HISS gives the (101) surface of CoNi4 (I4/m) (8.8 Å film) (remark: doubtful: the cells may be in different spin or electronic states, so their differences needn't come from the stated change) an average DOS within approximately ±0.2 eV of the Fermi level of 0.178 states/eV per atom, a spin polarisation in the vicinity of the Fermi level of 8.84 % and a highest spin magnetic moment among all atomic sites of 1.931 μB. DFT-PBEsol predicts that the (0001) surface of Pt7Pd2 (P-31m) (20.3 Å thick film) has an average DOS within approximately ±0.2 eV of the Fermi level of 1.950 states/eV per atom. DFT-PBEsol predicts that the (11-20) surface of TaAlN2 (P3m1) (9.3 Å thick film) has an average DOS within approximately ±0.2 eV of the Fermi level of 0.149 states/eV per atom. DFT-PBEsol gives the (110) surface of TiV2Ir (F-43m) (8.5 Å thick film) an average DOS within approximately ±0.2 eV of the Fermi level of 1.220 states/eV per atom. r2SCAN+SOC gives the (001) surface of Mg2IrZn2 (C2/c) (13.2 Å thick film) an average DOS within approximately ±0.2 eV of the Fermi level of 0.240 states/eV per atom. WC gives the (111) surface of Zr3Sn (Pm-3m) (15.3 Å thick film) an average DOS within approximately ±0.2 eV of the Fermi level of 1.235 states/eV per atom. DFT (LDA) gives the (100) surface of LaNi2SnP (P4/nmm) (6.4 Å film) an average DOS within approximately ±0.2 eV of the Fermi level of 0.610 states/eV per atom. DFT-HSE06 predicts that the (100) surface of FeCo3Pd3 (Imm2) (4.0 Å thick film) has an average DOS within approximately ±0.2 eV of the Fermi level of 0.254 states/eV per atom, a spin polarisation in the vicinity of the Fermi level of -7.47 % and a highest spin magnetic moment among all atomic sites of 3.468 μB. HISS predicts that the (10-10) surface of Ba2Pd6CuP (R-3m) (7.8 Å thick film) has an average DOS within approximately ±0.2 eV of the Fermi level of 0.307 states/eV per atom. rev-vdW-DF2 predicts that the (110) surface of WIr5Al4 (P4/mmm) (4.1 Å thick film) has an average DOS within approximately ±0.2 eV of the Fermi level of 0.843 states/eV per atom. DFT-r2SCAN predicts that BaZn2Si2 (I4/mmm) has an average DOS within approximately ±0.2 eV of the Fermi level of 0.171 states/eV per atom. DFT-r2SCAN gives the (010) surface of Y2ScZr3N6 (C2/m) (14.7 Å thick film) an average DOS within approximately ±0.2 eV of the Fermi level of 0.384 states/eV per atom.